Calculated properties

bilayer with LaOCl on top of W0.75Mo0.25Se2; r2SCAN+rVV10 with HSE06 band edges (remark: this method failed a lab check: barrier for holes); band offset VBM(Mo0.25W0.75Se2) − VBM(LaOCl): 2.75 eV
cubic TiPtSn (110) covered by monoclinic CuAl (11-2); r2SCAN+rVV10 (remark: this method failed a lab check: work of separation); interface separation energy: 2.76 J m-2
bilayer with CH on top of phosphorene; r2SCAN+rVV10 with HSE06 band edges; band offset CBM(CH) − CBM(phosphorene): 2.74 eV
orthorhombic FeAl6 (001) covered by cubic Ba3SnO (111); r2SCAN+rVV10; interface separation energy: 1.75 J m-2; d_min (film–substrate): 1.74 Å; contact potential difference Φ(Ba3SnO) − Φ(FeAl6): -1.74 eV